TiZr3O8 (Pmm2), on the lattice of HfZr3O8 by PBE -> mean NN distance 2.010 Å, avg. NN distance at the Ti site (4 neighbors) 1.955 Å
GeSi3C4 (Cm), +2% biaxial strain in the (001) plane, other dimensions held by PBE -> mean NN distance 1.821 Å, shortest center-to-vertex distance in the C coordination polyhedron 1.526 Å, distance from carbon to the furthest atom in its first coordination sphere 1.962 Å
K5AuPSb (P6_3mc), on the lattice of K5AuPAs by LDA -> mean NN distance 2.904 Å, mean first-shell distance ⟨R⟩ for the Sb site 2.636 Å
ZrTiSn2Se8, sheet by PBEsol -> mean NN distance 2.597 Å, height difference Δz between the highest and lowest atoms 3.201 Å, unit cell dimension a 6.442 Å, b 7.500 Å, avg. NN distance at the Se site (3 neighbors) 2.669 Å
RbYSn2O6 (I-42m), on the lattice of CsYSn2O6 by PBEsol -> mean NN distance 2.189 Å, avg. NN distance at the Rb site (12 neighbors) 2.922 Å
Ge2SbScTe5 (P3m1), on the lattice of Ge2SbGaTe5 by rev-vdW-DF2 -> mean NN distance 2.915 Å, avg. NN distance at the Sc site (6 neighbors) 2.934 Å
KCdSb (P4/nmm), -3% biaxial strain in the (001) plane, other dimensions held by PBEsol -> mean NN distance 3.093 Å, shortest center-to-vertex distance in the Sb coordination polyhedron 2.917 Å, distance from antimony to the furthest atom in its first coordination sphere 2.917 Å
HfSnGe4Si2O16 (C2/m), +1.5% shear strain between [001] and [010] by PBEsol -> mean NN distance 1.865 Å, shortest center-to-vertex distance in the Si coordination polyhedron 1.782 Å, distance from silicon to the furthest atom in its first coordination sphere 1.853 Å
NbSeI2, ultrathin sheet by PBEsol (remark: doubtful) -> mean NN distance 2.558 Å
Ti6CN5 (C2/m), +2% biaxial strain in the (100) plane, other dimensions held by r²SCAN -> mean NN distance 2.126 Å, shortest center-to-vertex distance in the N coordination polyhedron 2.139 Å, distance from nitrogen to the furthest atom in its first coordination sphere 2.217 Å
InCuSn (I4/mmm), on the lattice of AgCuSn by PBE -> mean NN distance 2.752 Å, avg. NN distance at the In site (9 neighbors) 2.864 Å
GeSiO4 (Cmmm), +2.4% uniaxial strain along [001], other dimensions held by PBEsol -> mean NN distance 1.819 Å, shortest center-to-vertex distance in the Ge coordination polyhedron 1.880 Å, distance from germanium to the furthest atom in its first coordination sphere 1.923 Å
Nb2BO (R-3m), on the lattice of Nb2CO by PBE -> mean NN distance 2.226 Å, avg. NN distance at the B site (6 neighbors) 2.187 Å
MgCdSe2 (P6_3mc), on the lattice of MgZnSe2 by PBE -> mean NN distance 2.521 Å, avg. NN distance at the Cd site (4 neighbors) 2.583 Å
In5SbSe9, sheet by PBEsol -> mean NN distance 2.667 Å, height difference Δz between the highest and lowest atoms 6.620 Å, unit cell dimension a 3.962 Å, b 20.46 Å, avg. NN distance at the In site (6 neighbors) 2.799 Å
TaNbO4, ultrathin sheet by PBEsol -> mean NN distance 2.017 Å, height difference Δz between the highest and lowest atoms 2.351 Å, unit cell dimension a 2.920 Å, b 5.147 Å, avg. NN distance at the O site (3 neighbors) 2.068 Å
WMoSi4 (Cmmm), +3% biaxial strain in the (100) plane, other dimensions held by LDA -> mean NN distance 2.603 Å, shortest center-to-vertex distance in the W coordination polyhedron 2.603 Å, distance from tungsten to the furthest atom in its first coordination sphere 2.693 Å
MgSn2O3 (P3m1), on the lattice of MgZn2O3 by PBE -> mean NN distance 1.983 Å, avg. NN distance at the Sn site (4 neighbors) 2.127 Å
Mg3Na2P2S (P4/mmm), -2.4% biaxial strain in the (001) plane, other dimensions held by PBEsol -> mean NN distance 2.574 Å, shortest center-to-vertex distance in the Na coordination polyhedron 2.655 Å, distance from sodium to the furthest atom in its first coordination sphere 3.253 Å
zincblende cadmium selenide (F-43m), +1.5% shear strain between [001] and [110] by r²SCAN -> mean NN distance 2.650 Å, shortest center-to-vertex distance in the Cd coordination polyhedron 2.650 Å, distance from cadmium to the furthest atom in its first coordination sphere 2.655 Å
cesium hexaiodostannate (Fm-3m), +2% uniaxial strain along [001], other dimensions held by r²SCAN -> mean NN distance 3.177 Å, shortest center-to-vertex distance in the I coordination polyhedron 2.885 Å, distance from iodine to the furthest atom in its first coordination sphere 2.896 Å
Bi2InSbTe6, ultrathin sheet, +1% biaxial strain in its plane by PBE -> mean NN distance 3.030 Å, height difference Δz between the highest and lowest atoms 7.377 Å, shortest center-to-vertex distance in the Bi coordination polyhedron 3.035 Å, distance from bismuth to the furthest atom in its first coordination sphere 3.303 Å
B2SbAs (P-4m2), on the lattice of B2SbP by PBEsol -> mean NN distance 2.081 Å, avg. NN distance at the As site (4 neighbors) 2.049 Å
NaInO2 (R-3m), +2% uniaxial strain along [11-20], other dimensions held by PBEsol -> mean NN distance 2.265 Å, shortest center-to-vertex distance in the In coordination polyhedron 2.206 Å, distance from indium to the furthest atom in its first coordination sphere 2.228 Å
ZrSeTe, sheet, +3% biaxial strain in its plane by PBEsol -> mean NN distance 2.757 Å, height difference Δz between the highest and lowest atoms 3.263 Å, shortest center-to-vertex distance in the Te coordination polyhedron 2.919 Å, distance from tellurium to the furthest atom in its first coordination sphere 2.919 Å
Pb5Se3Te2 (C2/m), -2.4% biaxial strain in the (0001) plane, other dimensions held by r²SCAN -> mean NN distance 3.095 Å, shortest center-to-vertex distance in the Te coordination polyhedron 3.190 Å, distance from tellurium to the furthest atom in its first coordination sphere 3.194 Å
Ga4NP3 (P-4m2), +4.5% shear strain between [100] and [001] by PBE -> mean NN distance 2.240 Å, shortest center-to-vertex distance in the P coordination polyhedron 2.322 Å, distance from phosphorus to the furthest atom in its first coordination sphere 2.372 Å
TaZrC2 (R-3m), on the lattice of TaNbC2 by PBEsol -> mean NN distance 2.205 Å, avg. NN distance at the Zr site (6 neighbors) 2.261 Å
Co2ZrSi2 (I4/mmm), +3% uniaxial strain along [001], other dimensions held by PBEsol -> mean NN distance 2.375 Å, shortest center-to-vertex distance in the Zr coordination polyhedron 2.886 Å, distance from zirconium to the furthest atom in its first coordination sphere 3.092 Å
NiCu2Li (P4/mmm), on the lattice of NiCu2Zn by LDA -> mean NN distance 2.470 Å, avg. NN distance at the Li site (12 neighbors) 2.495 Å
Ru3NiCuAl3 (Amm2), +1% biaxial strain in the (001) plane, other dimensions held by PBE -> mean NN distance 2.564 Å, shortest center-to-vertex distance in the Ru coordination polyhedron 2.575 Å, distance from ruthenium to the furthest atom in its first coordination sphere 3.048 Å
ZrSnS4, ultrathin sheet by PBE -> mean NN distance 2.571 Å, height difference Δz between the highest and lowest atoms 2.931 Å, unit cell dimension a 3.677 Å, b 6.477 Å, avg. NN distance at the Zr site (6 neighbors) 2.590 Å